Within LAK on r2SCAN geometries, an In atom (neighbours O at 2.02, 2.07, 2.08 and 2.18 Å; nearest metal Ga at 2.98 Å; 1.85 Å from the defect) at an O vacancy holding one H (charge 0; as H on metal; the missing O was bonded to 2 In, 1 Ga and 1 Zn; nearest metals In at 1.9 Å, In at 2.1 Å, Zn at 2.2 Å, Ga at 3.3 Å and Ga at 3.4 Å) in InGaZnO4 (amorphous) (remark: a learned potential made the glass; it may ionize in a larger cell; this form is never the stable one in HSE06) is found to have a net s spin on the atom (in its PAW sphere) of 0.011 electrons, a net p spin on the atom (in its PAW sphere) of 0.016 electrons and a net d spin on the atom (in its PAW sphere) of 0.012 electrons.